Computed values

At the PET-MAD-S 1.6 (machine-learned potential) level, Ta2Pt3 in #71 shows a frequency of the lowest Γ-point optical mode (negative values denote imaginary frequencies) of 65.74 1/cm.

At the MACE-MPA-0 (machine-learned potential) level, SnGe4Se3Te2 in #107 shows a frequency of the lowest Γ-point optical mode (negative values denote imaginary frequencies) of -79.42 1/cm.

At the GGA-PBEsol level, tin monocarbide in #156 shows a frequency of the lowest Γ-point optical mode (negative values denote imaginary frequencies) of 65.09 1/cm.

At the r²SCAN level, CuNi3S4 in #215 shows a frequency of the lowest Γ-point optical mode (negative values denote imaginary frequencies) of 109.0 1/cm.

According to r²SCAN, Ta4RhSn in I422 has a frequency of the lowest Γ-point optical mode (negative values denote imaginary frequencies) of 48.45 1/cm.

At the MACE-MPA-0 (machine-learned potential) level, Ru3Ni2Co2 in #166 shows a frequency of the lowest Γ-point optical mode (negative values denote imaginary frequencies) of 68.89 1/cm.

According to PET-OMat-S (machine-learned potential), Ru5Co3 in #229 has a frequency of the lowest Γ-point optical mode (negative values denote imaginary frequencies) of -191.8 1/cm.

According to GGA-PBEsol, Mg3Zn5S6Te2 in #156 has a frequency of the lowest Γ-point optical mode (negative values denote imaginary frequencies) of 21.13 1/cm.

At the PET-OMat-S (machine-learned potential) level, Y3PdCd2 in #123 shows a frequency of the lowest Γ-point optical mode (negative values denote imaginary frequencies) of 58.92 1/cm.

According to PET-OMat-S (machine-learned potential), Hf5Ni4Ge in #123 has a frequency of the lowest Γ-point optical mode (negative values denote imaginary frequencies) of 24.72 1/cm.

According to PET-OMat-S (machine-learned potential), SrMnNiGa2 in #5 has a frequency of the lowest Γ-point optical mode (negative values denote imaginary frequencies) of 24.72 1/cm.

At the rVV10 level, C2H14F4O5SeZr in #2 shows a frequency of the lowest Γ-point optical mode (negative values denote imaginary frequencies) of 44.64 1/cm.

According to PET-OMat-S (machine-learned potential), In3Al3N4As2 in #156 has a frequency of the lowest Γ-point optical mode (negative values denote imaginary frequencies) of 21.76 1/cm.

At the PET-OMAD-S (machine-learned potential) level, Sn3SeTe2 in #164 (+0.5% uniaxial strain along [0001]) shows a frequency of the lowest Γ-point optical mode (negative values denote imaginary frequencies) of 31.23 1/cm.

According to HSE, Ti4InSnC2 in P-6m2 has a frequency of the lowest Γ-point optical mode (negative values denote imaginary frequencies) of 70.48 1/cm.

According to PET-MAD-S 1.6 (machine-learned potential), Sr4GeS5 in #87 has a frequency of the lowest Γ-point optical mode (negative values denote imaginary frequencies) of -176.6 1/cm.

According to MACE-MPA-0 (machine-learned potential), W2Ni2AgAu in #74 has a frequency of the lowest Γ-point optical mode (negative values denote imaginary frequencies) of 33.02 1/cm.

According to SevenNet-0 (machine-learned potential), BeHg3Te4 in #115 has a frequency of the lowest Γ-point optical mode (negative values denote imaginary frequencies) of 14.42 1/cm.

At the SevenNet-l3i5 (machine-learned potential) level, BaPbHf2O6 in #225 shows a frequency of the lowest Γ-point optical mode (negative values denote imaginary frequencies) of -105.5 1/cm.

According to MACE-MPA-0 (machine-learned potential), CsAg2AuS2 in #15 has a frequency of the lowest Γ-point optical mode (negative values denote imaginary frequencies) of 14.01 1/cm.

At the PET-MAD-S 1.6 (machine-learned potential) level, In3AlAs2Sb2 in #25 shows a frequency of the lowest Γ-point optical mode (negative values denote imaginary frequencies) of 38.48 1/cm.

At the SevenNet-l3i5 (machine-learned potential) level, Ni2VTaO6 in #146 shows a frequency of the lowest Γ-point optical mode (negative values denote imaginary frequencies) of 120.2 1/cm.

According to MACE-MPA-0 (machine-learned potential), NbMnIn in #194 has a frequency of the lowest Γ-point optical mode (negative values denote imaginary frequencies) of 26.47 1/cm.

At the GGA-PBEsol level, Sc2Cu in I4/mmm shows a frequency of the lowest Γ-point optical mode (negative values denote imaginary frequencies) of 150.7 1/cm, a 589 nm reflectivity of 55.35 %, a refractive index at 589 nm of 1.816, an absorption index k at 589 nm of 2.888, a refractive index at 193 nm of 1.359 and an absorption index k at 193 nm of 1.717.

At the PET-OMat-S (machine-learned potential) level, Na2ZnSiTe4 in #82 shows a frequency of the lowest Γ-point optical mode (negative values denote imaginary frequencies) of 45.26 1/cm.

According to PET-MAD-S 1.6 (machine-learned potential), lithium aluminum disulfide in #160 has a frequency of the lowest Γ-point optical mode (negative values denote imaginary frequencies) of 144.4 1/cm.

At the SevenNet-0 (machine-learned potential) level, NaBrF in #139 shows a frequency of the lowest Γ-point optical mode (negative values denote imaginary frequencies) of 39.98 1/cm.

At the PET-OMat-S (machine-learned potential) level, Mg2Ru2Ga3 in C2/m shows a frequency of the lowest Γ-point optical mode (negative values denote imaginary frequencies) of 66.68 1/cm.

According to vdW-DF2, LaPt2Zn2 in I4/mmm has a frequency of the lowest Γ-point optical mode (negative values denote imaginary frequencies) of 65.42 1/cm.

According to HSE06+D3(BJ), C6H13ClN2 in #36 (at 3 GPa) has a frequency of the lowest Γ-point optical mode (negative values denote imaginary frequencies) of 62.50 1/cm.

According to PET-OMat-S (machine-learned potential), Mn2Ti3AlS8 in #166 has a frequency of the lowest Γ-point optical mode (negative values denote imaginary frequencies) of -50.81 1/cm.

At the EAM (force field) level, Fe3Au5CoNi in #6 shows a frequency of the lowest Γ-point optical mode (negative values denote imaginary frequencies) of 81.27 1/cm.